First-principles data

monoclinic TiGeTe$_6$ (#12), at 600 K by r2SCAN+rVV10 => cubic anharmonic force as a percentage of the harmonic force at classical thermal displacements 27, percent 4-phonon contribution to τ⁻¹ of heat-carrying phonons 21, wave-like tunneling share of κ$_L$ in percent 13